First-principles data

G0W0@ωB97X-D3(BJ)//ωB97X-D3(BJ) run on gaseous YCp3, name: tris(cyclopentadienyl)yttrium (remark: not checked against measurements) finished: binding energy of occupied level 13 (counted from the highest, with levels of like energy grouped) = 22.1 eV, binding energy of occupied level 14 (counted from the highest, with levels of like energy grouped) = 26.4 eV, binding energy of occupied level 15 (counted from the highest, with levels of like energy grouped) = 31.5 eV
G0W0@ωB97X-D3(BJ)//ωB97X-D3(BJ) run on gaseous RhH(PF3)3, name: hydridotris(trifluorophosphine)rhodium (remark: not checked against measurements) finished: binding energy of occupied level 13 (counted from the highest, with levels of like energy grouped) = 19.3 eV, binding energy of occupied level 14 (counted from the highest, with levels of like energy grouped) = 19.8 eV, binding energy of occupied level 15 (counted from the highest, with levels of like energy grouped) = 22.9 eV, binding energy of occupied level 16 (counted from the highest, with levels of like energy grouped) = 38.6 eV, binding energy of occupied level 17 (counted from the highest, with levels of like energy grouped) = 40.2 eV
G0W0@ωB97X-D3(BJ)//ωB97X-D3(BJ) run on gaseous W(CO)5(PH3), name: pentacarbonyl(phosphine)tungsten (remark: not checked against measurements) finished: binding energy of occupied level 13 (counted from the highest, with levels of like energy grouped) = 21.9 eV, binding energy of occupied level 14 (counted from the highest, with levels of like energy grouped) = 34.3 eV
G0W0@ωB97X-D3(BJ)//ωB97X-D3(BJ) run on gaseous RhCp(CO)(py), name: carbonyl(cyclopentadienyl)(pyridine)rhodium (remark: not checked against measurements) finished: binding energy of occupied level 13 (counted from the highest, with levels of like energy grouped) = 14.4 eV, binding energy of occupied level 14 (counted from the highest, with levels of like energy grouped) = 14.6 eV, binding energy of occupied level 15 (counted from the highest, with levels of like energy grouped) = 15.0 eV, binding energy of occupied level 16 (counted from the highest, with levels of like energy grouped) = 15.4 eV, binding energy of occupied level 17 (counted from the highest, with levels of like energy grouped) = 16.7 eV, binding energy of occupied level 18 (counted from the highest, with levels of like energy grouped) = 16.8 eV
G0W0@ωB97X-D3(BJ)//ωB97X-D3(BJ) run on gaseous LaCl2(OSiMe3), name: dichloro(trimethylsiloxo)lanthanum (remark: not checked against measurements) finished: binding energy of occupied level 13 (counted from the highest, with levels of like energy grouped) = 22.9 eV, binding energy of occupied level 14 (counted from the highest, with levels of like energy grouped) = 23.0 eV, binding energy of occupied level 15 (counted from the highest, with levels of like energy grouped) = 25.7 eV, binding energy of occupied level 16 (counted from the highest, with levels of like energy grouped) = 26.9 eV, binding energy of occupied level 17 (counted from the highest, with levels of like energy grouped) = 27.0 eV, binding energy of occupied level 18 (counted from the highest, with levels of like energy grouped) = 29.7 eV
G0W0@ωB97X-D3(BJ)//ωB97X-D3(BJ) run on gaseous ZrCl3(OSiMe3), name: trichloro(trimethylsiloxo)zirconium (remark: not checked against measurements) finished: binding energy of occupied level 13 (counted from the highest, with levels of like energy grouped) = 17.0 eV, binding energy of occupied level 14 (counted from the highest, with levels of like energy grouped) = 22.5 eV, binding energy of occupied level 15 (counted from the highest, with levels of like energy grouped) = 23.4 eV, binding energy of occupied level 16 (counted from the highest, with levels of like energy grouped) = 24.4 eV, binding energy of occupied level 17 (counted from the highest, with levels of like energy grouped) = 29.6 eV, binding energy of occupied level 18 (counted from the highest, with levels of like energy grouped) = 38.5 eV
G0W0@ωB97X-D3(BJ)//ωB97X-D3(BJ) run on gaseous ZrF(NMe2)2, name: bis(dimethylamido)fluorozirconium (remark: not checked against measurements) finished: binding energy of occupied level 13 (counted from the highest, with levels of like energy grouped) = 15.5 eV, binding energy of occupied level 14 (counted from the highest, with levels of like energy grouped) = 15.6 eV, binding energy of occupied level 15 (counted from the highest, with levels of like energy grouped) = 16.1 eV, binding energy of occupied level 16 (counted from the highest, with levels of like energy grouped) = 20.0 eV, binding energy of occupied level 17 (counted from the highest, with levels of like energy grouped) = 23.0 eV, binding energy of occupied level 18 (counted from the highest, with levels of like energy grouped) = 27.2 eV
G0W0@ωB97X-D3(BJ)//ωB97X-D3(BJ) run on gaseous NiClBr, name: bromochloronickel (remark: not checked against measurements) finished: binding energy of occupied level 13 (counted from the highest, with levels of like energy grouped) = 15.9 eV, binding energy of occupied level 14 (counted from the highest, with levels of like energy grouped) = 24.2 eV, binding energy of occupied level 15 (counted from the highest, with levels of like energy grouped) = 25.0 eV